Simulation summary

ilmenite-type ZnGeO3 (temperature: 300) was studied in Boltzmann equation in PET-MAD, on a structure that the potential relaxed and DFT didn't, where its coherence (tunnelling) conductivity normalised to total κL at 300 K (BTE, MLIP force constants) equals 4.21 %, its 4ph share of the total scattering rate of heat-carrying phonons at 300 K (phonon BTE with an ML potential) equals 7.9 %, its κ-weighted median phonon MFP (MLIP, BTE, 300 K) equals 37.3 nm, its a-axis lattice thermal conductivity at 300 K (BTE, machine-learned potential) equals 9.89 W/(m·K), its κL along b at 300 K (BTE, MLIP) equals 9.89 W/(m·K) and its c-axis lattice thermal conductivity at 300 K from the Boltzmann transport equation with a machine-learned potential equals 7.71 W/(m·K).

Within Boltzmann equation in PET-MAD, on a structure that the potential relaxed and DFT didn't, ZnCu2SiTe2S2 in C2, #5 (temperature: 300) is found to have a coherence (tunnelling) conductivity normalised to total κL at 300 K (BTE, MLIP force constants) of 1.35 %, a 4ph share of the total scattering rate of heat-carrying phonons at 300 K (phonon BTE with an ML potential) of 11.4 %, a κ-weighted median phonon MFP (MLIP, BTE, 300 K) of 112.1 nm, an a-axis lattice thermal conductivity at 300 K (BTE, machine-learned potential) of 5.78 W/(m·K), a κL along b at 300 K (BTE, MLIP) of 5.39 W/(m·K) and a c-axis lattice thermal conductivity at 300 K from the Boltzmann transport equation with a machine-learned potential of 5.44 W/(m·K).

CdSe in P6_3mc, #186 (temperature: 300) was studied in Boltzmann equation in PET-MAD, on a structure that the potential relaxed and DFT didn't, where its coherence (tunnelling) conductivity normalised to total κL at 300 K (BTE, MLIP force constants) equals 1.00 %, its 4ph share of the total scattering rate of heat-carrying phonons at 300 K (phonon BTE with an ML potential) equals 42.0 %, its κ-weighted median phonon MFP (MLIP, BTE, 300 K) equals 147.5 nm, its a-axis lattice thermal conductivity at 300 K (BTE, machine-learned potential) equals 6.62 W/(m·K), its κL along b at 300 K (BTE, MLIP) equals 6.62 W/(m·K) and its c-axis lattice thermal conductivity at 300 K from the Boltzmann transport equation with a machine-learned potential equals 7.62 W/(m·K). As measured, CdSe (hexagonal, point group 6mm, P63mc) has a thermal conductivity of 6.2 W/(m K) (single crystal, in the basal plane, 293 K) and a thermal conductivity of 6.9 W/(m K) (single crystal, along c, 293 K).

Within Boltzmann equation in PET-MAD, on a structure that the potential relaxed and DFT didn't, MgSiN2 in Pna2_1, #33 (temperature: 300) is found to have a coherence (tunnelling) conductivity normalised to total κL at 300 K (BTE, MLIP force constants) of 0.69 %, a 4ph share of the total scattering rate of heat-carrying phonons at 300 K (phonon BTE with an ML potential) of 2.0 %, a κ-weighted median phonon MFP (MLIP, BTE, 300 K) of 181.0 nm, an a-axis lattice thermal conductivity at 300 K (BTE, machine-learned potential) of 46.32 W/(m·K), a κL along b at 300 K (BTE, MLIP) of 49.89 W/(m·K) and a c-axis lattice thermal conductivity at 300 K from the Boltzmann transport equation with a machine-learned potential of 49.50 W/(m·K).

Within Boltzmann equation in PET-MAD, on a structure that the potential relaxed and DFT didn't, Zn3MoN4 in Pmn21 (temperature: 300, grain: 50) is found to have a coherence (tunnelling) conductivity normalised to total κL at 300 K (BTE, MLIP force constants) of 0.67 %, a 4ph share of the total scattering rate of heat-carrying phonons at 300 K (phonon BTE with an ML potential) of 6.9 %, a κ-weighted median phonon MFP (MLIP, BTE, 300 K) of 213.5 nm, an a-axis lattice thermal conductivity at 300 K (BTE, machine-learned potential) of 36.85 W/(m·K), a κL along b at 300 K (BTE, MLIP) of 37.51 W/(m·K) and a c-axis lattice thermal conductivity at 300 K from the Boltzmann transport equation with a machine-learned potential of 39.92 W/(m·K).

Within Boltzmann equation in PET-MAD, on a structure that the potential relaxed and DFT didn't, Bi4MgO9 in P2/c (temperature: 300) is found to have a coherence (tunnelling) conductivity normalised to total κL at 300 K (BTE, MLIP force constants) of 46.05 %, a 4ph share of the total scattering rate of heat-carrying phonons at 300 K (phonon BTE with an ML potential) of 18.1 %, a κ-weighted median phonon MFP (MLIP, BTE, 300 K) of 2.5 nm, an a-axis lattice thermal conductivity at 300 K (BTE, machine-learned potential) of 0.92 W/(m·K), a κL along b at 300 K (BTE, MLIP) of 1.25 W/(m·K) and a c-axis lattice thermal conductivity at 300 K from the Boltzmann transport equation with a machine-learned potential of 1.13 W/(m·K).